Computed values

Task: estimate the r2SCAN+rVV10 result for Ag2Cr3TaS8 (R-3m).
Answer: largest spin moment on one atom 2.918 μB